According to DFT-r2SCAN, a Zn atom (bonded to 4 O; 3.77 Å from the defect) at an O vacancy holding one H (charge -1; as H on metal; the missing O was bonded to 1 In, 1 Ga and 1 Zn; nearest metals Ga at 1.6 Å, In at 2.2 Å, Zn at 2.9 Å, In at 3.3 Å and In at 3.5 Å) in non-crystalline In–Ga–Zn oxide with [In]:[Ga]:[Zn] = 5:1:6 (remark: such values missed their lab check; a learned potential made the glass; it may ionize in a larger cell; metals trap two of the electrons, and in HSE06 such forms are almost never as stable as charge +1; the sign means little, as η is near 1) has an electric quadrupole interaction constant C_Q(⁶⁷Zn) of 18.7 MHz and a ηQ of 0.91.
According to r2SCAN+rVV10, the reaction CH3* + H* → CH4(g) (recombinative desorption) at neighbouring atoms of two dimers in one row (Si-CH3 and Si-H) on otherwise clean Si(001)-2×1 (2.36 nm² cell) (remark: not checked against measurements) has a ΔE to the non-interacting products (reaction energy) of 1.77 eV, a reaction energy ΔE before by-product desorption, products adsorbed of 1.60 eV and a desorption energy of the gaseous product of 0.17 eV.
At the DFT-HSE06 level, the complex formed by P substituting for Si and a H interstitial (P_{Si}–H_{i}) in beta-silicon nitride (#176) (net spin 1 μB at charge +1 and 0 μB at charge 0) (remark: it has rearranged away from the named sites; one charge is never the lowest (negative U); such energies were too low in their lab check) shows an Eem^vert (e⁻ capture, initial q = +1) of 3.14 eV, a vertical photoionization energy for electron emission from charge state 0 of 5.63 eV, an Eem for hole capture at q = 0 (vertical, if radiative) of 0.14 eV and a vertical excitation energy from the VBM to the defect level, initial charge state +1 of 2.63 eV.
According to DFT-PBEsol, Zn solute at the Σ5(210)[001] STGB in fcc Ir (one solute atom per 0.83 nm²) (remark: only its sign in r2SCAN was checked against measurements; the fracture surfaces are metastable) has a Rice-Wang ΔW_sep per solute, most favorable free-surface site on either side of the fracture (< 0 embrittling) of -1.29 eV.
According to LAK on r2SCAN geometries, a Zn atom (bonded to 4 O; 3.40 Å from the defect) at an O vacancy holding two H (charge +2; as one H on metal and a hydroxyl; the missing O was bonded to 2 Ga and 1 Zn; nearest metals Ga at 1.8 Å, Ga at 1.9 Å, Zn at 2.5 Å, Zn at 3.9 Å and Ga at 3.9 Å) in InGaZnO4 in the amorphous state (remark: such values missed their lab check; a learned potential made the glass) has an electric quadrupole interaction constant C_Q(⁶⁷Zn) of 23.2 MHz.
At the DFT-HSE06 level, Sn on As's site in cubic BAs (F-43m) (charge -1) shows an isotropic on-site force constant of Sn of 19.5 eV/Å².
According to optB86b-vdW, a parallel bilayer of H-MoTe2 in AbA BcB stacking (at -2% biaxial strain, sites lettered from the bottom, anions in capitals) (remark: not checked against measurements; sensitive to the choice of valence shells) has an interlayer distance between facing atomic planes of 3.496 Å.
At the DFT-r2SCAN level, the complex formed by a Ga monovacancy and a H interstitial (V_{Ga}–H_{i}) in CuAu-I ordered GaInAs2 (In and Ga in alternate (001) planes (the real alloy is mostly random), charge -2) (remark: such values missed their lab check; one k-point can split like atoms by about 0.3 eV) shows an initial-state As 3d core-level binding energy shift relative to the pristine crystal for an atom 2.1 Å from the defect center of -0.26 eV, an initial-state As 3d BE shift vs. the perfect crystal (avg. of 2 atoms, 2.5 Å from defect center) of -0.97 eV and an initial-state As 3d core-level binding energy shift relative to the pristine crystal for an atom 2.6 Å from the defect center of -0.95 eV.
According to r2SCAN+rVV10, one N2 molecule in reduced-density amorphous SiO2 (at one cell's bottleneck, centred 2.89 Å from the nearest atom of the undisturbed glass, closest contact N to O 2.94 Å) (remark: the glass is a bond-switching model; the top is approximate, as no saddle converged) has a site-to-site jump distance across the barrier of 0.8 Å, a largest net host-atom displacement for the hop across the barrier of 0.0 Å, a ΔE‡ for that one hop from the shallower to the deeper site (coarser settings) of 0.08 eV and a diffusion barrier of that individual hop from its more stable site, with coarser settings of 0.08 eV.
At the r2SCAN+rVV10 level, the reaction O-H* + GaMe3 → O-GaMe2* + CH4 (GaMe3 = trimethylgallium) at a full inhibitor layer of (dimethylamino)trimethylsilane (bound by SiMe3(NMe2) + H* → SiC3H9* + C2H7N; 2.7 per nm²) on amorphous Al2O3 with 7.2×10¹⁴ OH/cm² (1.11 nm² cell) (remark: not checked against measurements; one patch of a glass that a learned potential made; the slab has a lower form) shows a transition-state level, with the zero of energy at the separated reactants of 0.31 eV, a surface reaction barrier starting from the adsorbed state of 0.92 eV, a ΔETS, inhibited minus uninhibited surface, each at its best site of 1.21 eV, a reaction energy to the adsorbed products, relative to the separated reactants of -1.51 eV and an overall energy change of reaction from isolated reactants to isolated products of -1.34 eV.
According to DFT-r2SCAN, a Ga atom (bonded to 4 O; 2.80 Å from the defect) at interstitial H (charge -1; as a hydroxyl; nearest metals Ga at 2.4 Å, Ga at 2.5 Å, In at 2.7 Å, Ga at 2.8 Å and In at 3.0 Å) in amorphous oxide of In and Ga in the atomic ratio 3:1 (remark: such values missed their lab check; a learned potential made the glass; it may ionize in a larger cell; metals trap two of the electrons, and in HSE06 such forms are almost never as stable as charge +1; includes a lasting rearrangement of the glass) has a ⁷¹Ga quadrupolar coupling constant C_Q of 19.9 MHz and a ηQ of 0.48.
At the harmonic transition-state theory on rev-vdW-DF2 level, the reaction cyclo[C(CH2CH3)CH(O)CHCHCHCH]* → PhEt* + O* on Ru(10-15) (PhEt: ethylbenzene) (remark: this method missed its lab check on barriers) shows a lg(k_fwd/s⁻¹) at 200 °C of 11.7, a lg(k_fwd/s⁻¹) at 300 °C of 12.0, a lg(k_fwd/s⁻¹) at 400 °C of 12.3 and a log10 kb (s⁻¹ per site, unit coverages) at 300 °C of -2.2.
At the DFT-HSE06 level, an As interstitial (As_{i}) in diamond-cubic germanium (in the lowest form on its migration path) (remark: a rival form or path lies close; the same calculation in r2SCAN missed its lab check) shows a lowest principal elastic dipole moment at charge 0 (positive sign: defect expands the lattice) of 7.4 eV, an intermediate eigenvalue of the elastic dipole tensor in charge state 0 (positive for lattice expansion) of 10.3 eV and a highest principal component of the elastic dipole tensor, P_max (charge state 0, positive for expansion of the host) of 20.3 eV.
At the ωB97X-D3(BJ) level, gaseous Re(OH)⁻ (sextet, anion of: hydroxorhenium) shows a Hirshfeld charge of the rhenium atom of -0.61 e, a Hirshfeld charge on the hydroxyl group of -0.39 e, a Hirshfeld spin on Re of 4.83 and a Hirshfeld spin population of the OH ligand of 0.17.
According to r2SCAN on r2SCAN+rVV10 geometries, an unsupported (100) slab of rutile TiO2 (space group P42/mnm) containing 6 cation layers (2×2 cell, with 3 HCl taken up on each face per 54 Å² cell) (remark: not checked against measurements) has a surface energy (mean of both faces, relative to the crystal and free HCl at 0 K) of 0.21 J/m2 and an integral adsorption energy per HCl, starting from the uncovered film (negative for exothermic uptake) of -0.798 eV.
According to LAK on r2SCAN geometries, an O atom (neighbours Zn at 1.94 Å (which has 4 O), Zn at 1.98 Å (4 O), Zn at 1.99 Å (5 O), Zn at 2.15 Å (4 O); 3.55 Å from the defect) at an O vacancy (charge 0; the missing O was bonded to 4 Zn; nearest metals Zn at 1.5 Å, Zn at 1.9 Å, Zn at 2.2 Å, Zn at 2.3 Å and Zn at 3.3 Å) in amorphous In-Zn oxide (In:Zn = 1:3) (remark: such values missed their lab check; a learned potential made the glass; includes a lasting rearrangement of the glass) has a C_Q(¹⁷O) of -2.73 MHz and a ηQ of 0.85.
At the r2SCAN+rVV10//rev-vdW-DF2 level, dissociation of adsorbed AlClI3 into AlI3* and Cl* on Al-terminated θ-CuAl2(001) (remark: this method puts whole depositions too far uphill; an adsorbate has partly split) shows a reaction energy relative to isolated adsorbed species, without coadsorbate interactions of -0.11 eV.
According to ωB97M-V//ωB97X-D3(BJ), the gas-phase ion-pair formation e⁻ + SnMe(NMe2)3 → SnMe(NMe2)2⁺ + NMe2⁻ + e⁻ (remark: not checked against measurements) has a thermochemical onset at 0 K of 8.14 eV.
At the B2GP-PLYP-D3(BJ)//ωB97X-D3(BJ) level, the gas-phase ion-pair formation e⁻ + PhNMe2 → C7H8N⁺ (SMILES C[N]c1ccccc1) + CH3⁻ + e⁻ (parent molecule: N,N-dimethylaniline) (remark: not checked against measurements) shows a thermochemical onset at 0 K of 10.52 eV.
At the DFT-PBEsol level, the Si adatom on Pd/Si-terminated Fe2P-type Pd2Si(10-10) (ideal cut, lowest-energy termination) (remark: the same calculation in r2SCAN missed its lab check on pure metals' adatoms; the crystal distorts easily, so it may depend on the cell) shows a migration energy barrier in the [001] direction of 0.84 eV, a sum of formation and migration energies for diffusion along [001], stoichiometric composition at 300 °C of 1.64 eV, a hopping barrier along [001] measured from the deepest metastable state on the hop path of 0.60 eV, a migration energy barrier transverse to [001] of 0.88 eV and an activation energy for diffusion perpendicular to [001] (formation + migration), stoichiometric crystal at 300 °C of 1.67 eV.
At the rev-vdW-DF2 level, W substituting for one Si atom at a depth of 1.9 Å in Si-terminated TaSi2(10-12) (remark: this method missed its lab check on pure metals) shows a W_Si defect formation energy with chemical potentials from solid W and solid Si of 2.03 eV and a solute segregation energy (zero at the corresponding site 4.2 Å deep, negative where this site is more stable) of -0.30 eV.
According to ωB97M-V//ωB97X-D3(BJ), gaseous IrOF⁻ (anion of: fluorooxoiridium) has a ground-state 2S + 1 value of 2.
At the rev-vdW-DF2//r2SCAN+rVV10 level, the reaction Mg (adatom) + Ga (top layer) → Mg (top layer) + Ga (adatom) (an adatom's exchange into the top layer) on clean GaSb(110) surface (1.58 nm² cell) (remark: not checked against measurements) shows an activation energy barrier (Ea) of 0.65 eV, an activation energy of the reverse reaction of 0.51 eV and an overall reaction barrier, maximum energy rise from any state to a subsequent state of 0.68 eV.
At the B2GP-PLYP-D3(BJ)//ωB97X-D3(BJ) level, the gas-phase dissociative electron attachment e⁻ + SiMe2(iPr) → SiMe(iPr) + CH3⁻ (remark: not checked against measurements) shows a thermochemical onset at 0 K of 2.76 eV.
At the DFT (LDA) level, layered hexagonal (held flat) GaN (clamped to the wurtzite phase's (0001) plane at 0% biaxial strain) (remark: not checked against measurements) shows a relative energy with respect to the wurtzite film of 587.4 meV per formula unit.
According to DFT (LDA), Hf0.5Zr0.5O2 with the monoclinic P21/c structure, Ba acceptors on 6.25% of the cation sublattice, O-site vacancies (3.12%) providing charge compensation (clamped to the polar phase's (001) plane at -2% biaxial strain, in its own lowest orientation, one quasi-random Hf15Zr15Ba2O62 cell) (remark: not checked against measurements) has a computed VBM–CBM gap (counting any defect levels) of 3.81 eV.
According to rev-vdW-DF2, CH(ads) on Mo(111) (1.2 nm² cell) (remark: the surface itself rearranges) has a ΔEf per adsorbate at 13.3 nm^-2 vs. CH4(g) and H2(g), mean of 1.21 eV.
According to DFT-HSE06, H interstitial in amorphous In-Ga-Zn-O (In:Ga:Zn = 2:1:1) (32 sampled sites that can trap electrons, Fermi level at the conduction band minimum) (remark: a learned potential made the glass) has a percentage of sites with q = +1 as the lowest-energy charge state of 100 %.
According to harmonic transition-state theory on rev-vdW-DF2, AlH3_ad → AlH2_ad + H_ad on Al-terminated γ-TiAl (110) (remark: this method missed its lab check on barriers) has a lg(k_fwd/s⁻¹) at 200 °C of 12.5, a lg(k_fwd/s⁻¹) at 300 °C of 12.5, a lg(k_fwd/s⁻¹) at 400 °C of 12.5, a log10 kb (s⁻¹ per site, unit coverages) at 300 °C of 9.0 and a log10 of the fraction of gas-phase collisions with the surface that lead to reaction at 300 °C of 0.0.
According to r2SCAN-D4//ωB97X-D3(BJ), the gas-phase dissociative ionization e⁻ + SnH2Me → SnH2 + CH3⁺ + 2 e⁻ (remark: not checked against measurements) has a thermochemical onset at 0 K of 11.85 eV.
According to PBEsol + transition-state theory with r2SCAN vibrations, Ir on Al's site paired with one Al vacancy in Al3Ir (P63/mmc) (remark: the same calculation in r2SCAN missed its lab check on diffusion in compounds; a lower path may exist; a lower form of the defect may exist; the crystal distorts easily, so it may depend on the cell) has a log10 of the basal-plane defect diffusion coefficient in cm²/s at 300 °C of -11.7.
According to DFT-PBEsol, half-Heusler PtMgSb (remark: not checked against measurements) has a ballistic conductance per unit area across the (001) plane of 0.657 ×10¹⁵ S/m², a ballistic conductance per unit area across the (110) plane of 0.637 ×10¹⁵ S/m², a ballistic conductance per unit area across the (111) plane of 0.667 ×10¹⁵ S/m² and a ⟨G/A⟩ in the ballistic limit, averaged over all plane normals of 0.654 ×10¹⁵ S/m².